Calculated properties

HfMg<sub>4</sub>Sc<sub>6</sub>Zr (I4/mmm) (+1% (001) biaxial strain) was studied in r2SCAN meta-GGA, where its out-of-plane strain normal to (001) equals -1.415 %.
Within WC, Hg<sub>2</sub>Pb<sub>3</sub>S<sub>4</sub>Te (Imm2) (same cell size and shape as Cd<sub>3</sub>Hg<sub>2</sub>S<sub>4</sub>Te) is found to have a calculated smallest valence-to-conduction band gap at the same k-point of 0.613 eV.